Compound & Space group & Case & Method & Remark & Result \\
\hline
Li4HF3 & Pm-3m & - & DFT (PBEsol) & - & bulk modulus 62 GPa \\
monoclinic Gd2TaNbO8 & P2 & - & HSE06+BSE & - & R(589 nm) 13.63 %; index of refraction at 589 nm 2.171 \\
Ge4SeS3 & Pm & Pm order with 50% unlike pairs & r²SCAN+rVV10 & - & calculated density 3.986 g/cm³; mean NN distance 2.429 angstrom \\
monoclinic CdMnSe2 & Cm & biaxial ε_∥ = +0.8%, (001) plane & DFT-LDA & - & net spin moment 0.0 Bohr magnetons per atom \\
tetragonal Co3Al2Si & P4/mmm & AFM stacking of FM (100) layers & r2SCAN meta-GGA & - & net spin moment 0.0 Bohr magnetons per atom \\
monoclinic TaNbPdTe6 & Cm & - & MS-B86bl & - & computed electronic band gap 0.0 eV \\
hexagonal Hf5Ta & P-62m & - & r²SCAN+rVV10 & - & mean density of states in a window of roughly ±0.2 eV centred on E_F 1.056 states/eV per atom \\
Ir3Co & I4/mmm & +1% uniaxial strain along [001] & DFT (PBEsol) & doubtful & magnetocrystalline anisotropy energy (positive for an easy axis) -0.478 meV atom⁻¹; K_MCA (> 0 for an easy axis) -5.788 MJ/m³ \\
tetragonal Mo4AlSn & I422 & - & MS1 & - & cell volume per atom 17 Å^3/atom \\
trigonal LaCu3As2 & P-3m1 & - & DFT (PBEsol) & - & ΔH_f -0.5 eV atom⁻¹ \\
orthorhombic InZrN2 & Imma & - & DFT-LDA & - & mean density of states in a window of roughly ±0.4 eV centred on E_F 0.295 states/eV per atom \\
orthorhombic MgCd3Ga5 & Fmm2 & sheared by +3.6% between the [100] and [001] axes & HSEsol & - & mean density of states in a window of roughly ±0.2 eV centred on E_F 0.322 states/eV per atom \\